DFT results

compound  symmetry  case  method  remark  result
diamond-cubic Ge  Fd-3m  Fe on Ge's site, at the measured lattice, charge -2, spin 2, about D2d symmetry, nucleus: Ge with 4 Ge at 2.45 Å, 7.99 Å from the atom with the most spin, mean of 8 alike  DD-PBE0 on HSE06 geometries  -  Voronoi spin population of the atom 0.008 electrons
amorphous form of Ga2O3  -  O atom (of a hydroxyl; neighbours Ga at 1.83 Å (which has 4 O), Ga at 1.94 Å (4 O); H at 1.006 Å; 1.01 Å from the defect) at interstitial H (charge +1; as a hydroxyl; nearest metals Ga at 2.3 Å, Ga at 2.4 Å, Ga at 2.4 Å, Ga at 2.5 Å and Ga at 2.9 Å)  r²SCAN with half a core hole  such values missed their lab check; a learned potential made the glass  O K-edge XAS onset shift vs. the same atom in the defect-free structure 2.20 eV; E_centroid(with defect) − E_centroid(without defect) for the same atom's O K-edge absorption 1.67 eV